Calculated properties

ordered Mg₀.₅Hg₀.₅O [R-3m, no. 166]
functional: HSE06
calculated band gap: 3.21 eV

PbC₄O₄ [P4/mmm, no. 123]
functional: HSE06, on the structure from r2SCAN
HSE06 electronic dielectric constant: 4.01

Ba2CuN2 [I4/mmm]
functional: PBE
heat of formation: -0.33 eV/atom

NiPS [P213]
functional: r2SCAN
solar absorptivity of a planar surface: 52 %
visible light transmittance of a film 200 nm thick: 0.0 %
reflectance (633 nm): 40 %
plasmonic quality factor −ε_1/ε_2 at 633 nm: 0.00
polarization-dependent reflectance difference (633 nm): 0 points